Computed values

HSEsol run on tetragonal cesium lead fluoride (CsPb₂F₅) [#139], (100) surface, 7.1 Å thin film (remark: doubtful: the cell's symmetry or starting geometry may have kept it from a lower structure) finished: ionization potential = 5.30 eV
HISS run on (10-10) hexagonal Na₃Ba₃PBi₂ surface [#189], 14.5 Å thin film finished: ionization potential = 3.21 eV